Formula	Space group	Case	Functional	Surface energy [J/m2]
ZnVO3	Cmcm	(010) surface, film 15.2 angstroms in thickness	HSE06	0.72